Simulation summary

formula, space group, system, functional, remark, result
Y2Au2Zn2Hg, "C2/m, monoclinic", -, LDA, doubtful: it includes the strain energy of another functional's geometry, formation energy -0.63 eV/atom
NiAuSn6, "R-3, rhombohedral", -, PET-OMat-S (machine-learned potential), -, bulk modulus 58 GPa
SmSeO3Cl, "Pnma, orthorhombic", "Y at the Sm position (Y_Sm), 1 in 4", MACE-MPA-0 (machine-learned potential), -, substitution energy -0.09 eV
PbCd7S8, Amm2, -, PBEsol, -, formation energy -0.58 eV/atom